Computed values

Task: estimate the r2SCAN result for Pd substituting for Pt in MgPt2Zn2Ga2 in R-3m (1 in 8).
Answer: cell parameter a 4.329 Å, cell parameter along the c axis 20.52 Å, average of the 11 shortest interatomic distances from the doping site 2.734 Å and ΔV/V (per-atom volumes) -0.141 %

Q: What does PBEsol give for Ag2Ga2SSe3 in C2?
A: The photon energy at which the absorption coefficient reaches 10 μm⁻¹ is 1.978 eV, the 589 nm reflectivity is 33.27 %, the real part of the complex refractive index at 589 nm is 3.597, the k (589 nm) is 0.656, the real part of the complex refractive index at 193 nm is 1.949 and the k (193 nm) is 2.129.

Q: What does PBEsol give for LaZn4 in Cmcm?
A: The electronic density of states near the Fermi level (within about 0.4 eV) is 0.619 states/eV per atom.

Task: estimate the r2SCAN+SOC result for a (1 1 0) slab of MoCu4 in I4/mmm (7.2 Å slab).
Answer: electronic density of states near the Fermi level (within about 0.2 eV) 0.583 states/eV per atom

Q: What does PBEsol give for a (1 1 0) slab of HfGe2 in Cmcm (7.3 Å slab)?
A: The E_vac − EF is 3.32 eV.

Task: estimate the SevenNet-0 (machine-learned potential) result for Sc substituting for Hf (15-fold site) in Hf2TiPd4As4 in P1 (1 in 6).
Answer: energy of substitution -0.68 eV

Task: estimate the PET-OMAD-S (machine-learned potential) result for a (11-20) slab of Hf4AuZnC2 in P-6m2 (8.1 Å slab).
Answer: γ_surf 2.07 J/m²

Task: estimate the PBEsol result for a (0 1 0) slab of Hf2Ti3Ge4 in P2_1/c (13.7 Å slab).
Answer: E_vac − EF 3.51 eV

Task: estimate the r2SCAN result for In substituting for V (4-fold site) in Sc2VO5 in I-4 (1 in 5).
Answer: energy of substitution 3.39 eV

Task: estimate the HSE06 result for a Pr-on-La substitution in Mg2LaNbN4 in Pmn2_1 (1 of 4 replaced) (remark: doubtful).
Answer: calculated largest gap near EF 3.510 eV

Task: estimate the r2SCAN result for a (0 1 0) slab of Y2FeC2 in C2/m (10.0 Å slab).
Answer: E_vac − EF 3.46 eV

Task: estimate the r2SCAN result for a neutral Pd vacancy in V6PdAl in Pm-3 (32-atom cell, from the pure elements).
Answer: ΔEf 3.83 eV

Q: What does PBEsol+DMFT give for a Zn-on-Pt substitution (site 2 of 3) in CoPt5Ni4 in P4/mmm (x_Zn = 20%)?
A: The largest screened d-shell local moment in the paramagnetic phase is 1.264 Bohr magnetons and the largest instantaneous d-shell magnetic moment is 1.786 Bohr magnetons.

Q: What does r2SCAN give for Rh3Pt in Pm-3m?
A: The electronic density of states near the Fermi level (within about 0.4 eV) is 1.457 states/eV per atom.

Task: estimate the r2SCAN result for the neutral Si vacancy (site 4 of 12) in GeSi12C3 in P1 (supercell size: 32 atoms).
Answer: electronic density of states near the Fermi level (within about 0.4 eV) 0.160 states/eV per atom

Q: What does PBEsol give for Ti4WGe3 in I4/mcm?
A: The volume per atom is 15.4 Å^3/atom.

Q: What does PBEsol give for a Se-on-O substitution in rutile-type RuO2 (1 of 16 replaced)?
A: The energy of substitution is 3.81 eV.

Task: estimate the r2SCAN result for SrCaBi2O6 in R3 (remark: doubtful: this method may have relaxed the cell to another structure than the given one).
Answer: average electron effective mass 0.45 m_0

Q: What does HISS give for a neutral N interstitial in Ta3Nb2N5 in P-6m2 (supercell size: 40 atoms)?
A: The electronic density of states near the Fermi level (within about 0.4 eV) is 0.072 states/eV per atom.

Task: estimate the HSE06 result for Ra2SrPtO6 in Fm-3m (remark: doubtful: the cells may be in different spin or electronic states, so their differences needn't come from the stated change).
Answer: electronic density of states near the Fermi level (within about 0.4 eV) 0.624 states/eV per atom

Q: What does WC give for TiPtAuCu in I-4m2 (remark: doubtful: the average over energy may be far from the value at the Fermi level itself, and can even change the other way)?
A: The electronic density of states near the Fermi level (within about 0.2 eV) is 0.872 states/eV per atom.

Q: What does optB88-vdW give for Sc5Sb3S in P-31m?
A: The electronic density of states near the Fermi level (within about 0.4 eV) is 0.743 states/eV per atom.

Q: What does r2SCAN+rVV10 give for a Li-on-Al substitution in Ti3AlC2 in P6_3/mmc (1 of 8 replaced)?
A: The electronic density of states near the Fermi level (within about 0.4 eV) is 0.360 states/eV per atom.

Q: What does HSE06 give for a (1 0 0) slab of Pd2SeS3 in P2_1 (11.5 Å slab)?
A: The calculated band gap is 1.39 eV.

Task: estimate the r2SCAN result for an Au-on-Sn substitution in LN-type ZnSnO3 (1 of 8 replaced).
Answer: cell parameter a 5.276 Å, cell parameter along the c axis 14.02 Å, average of the 6 shortest interatomic distances from the doping site 2.105 Å and ΔV/V (per-atom volumes) 0.193 %

Task: estimate the vdW-DF-cx result for a Ga-on-In substitution in Cu2In in Fd-3m (1 of 8 replaced) (remark: doubtful: it includes the strain energy of another functional's geometry).
Answer: energy of substitution 0.13 eV

Task: estimate the LDA result for a Nb-on-In substitution in monoclinic In2Ge2O7 (1 of 6 replaced) (remark: doubtful: it includes the strain energy of another functional's geometry).
Answer: energy of substitution -1.58 eV

Q: What does PBEsol give for a (0 0 1) slab of WPt2 in Cmcm (4.5 Å slab)?
A: The electronic density of states near the Fermi level (within about 0.2 eV) is 0.853 states/eV per atom.

Q: What does r2SCAN give for a (0 1 0) slab of Y3C in Immm (7.4 Å slab)?
A: The γ_surf is 0.85 J/m².

Task: estimate the PBEsol result for a (0 1 0) slab of Mg2Y2Cu in Ibam (13.5 Å slab).
Answer: γ_surf 1.07 J/m²

Task: estimate the r2SCAN+SOC result for Ga substituting for Sn (site 1 of 2) in a sheet of Sn3Se4 (1 in 12) (remark: doubtful: the cells may differ in a second way, such as a distortion that only some of them made, so their differences needn't come from the stated change).
Answer: energy of substitution -0.53 eV

Q: What does HSE06 give for neutral Sc on the Ru site in Sc3Ru2Ni in P4/mmm (supercell size: 24 atoms) (remark: doubtful)?
A: The electronic density of states near the Fermi level (within about 0.4 eV) is 0.372 states/eV per atom.